With PBEsol, we obtain for BaV3O8 (space group C2/m, No. 12) a spin polarisation near the Fermi level of 77.54 % and a largest spin moment on one atom of 0.805 μB.
With LDA (VWN), we obtain for AuZn2 (space group Immm, No. 71) (on the lattice of AuAg2) a calculated band gap of 0.00 eV.
Calculations on MgHf4N5 (space group Immm, No. 71) with PET-MAD-S 1.6 (machine-learned potential) (remark: without LO-TO splitting) yield a top optical phonon of 542 cm⁻¹.
With MS-PBEl, we obtain for Mg2Ir3Ga (space group R-3m) (on the lattice of Mg2Co3Ga) a density of states within about 0.2 eV of the Fermi level of 1.039 states/eV per atom.
With rVV10, we obtain for C26H20N2O4Se4 (space group C2/c, No. 15) (on the lattice of C26H20N2O4S4) a calculated band gap of 0.88 eV.
With PET-OMat-S (machine-learned potential), we obtain for ScB6As7 (space group R3, No. 146) a volume of 15.8 Å³ per atom.
Calculations on Cd3ZnTe4 (space group P-43m) with PBEsol yield a lowest optical phonon at the zone centre (negative if imaginary) of 34.94 cm⁻¹ and a birefringence (extraordinary less ordinary index) of 0.000.
Calculations on Gd2CuO4 (space group I4/mmm) (-0.8% uniaxial strain along [100]) with optB86b-vdW+U+SOC yield a density of states within about 0.2 eV of the Fermi level of 0.100 states/eV per atom, a largest spin moment on one atom of 6.798 μB and a largest orbital moment on one atom, in size of 0.009 μB.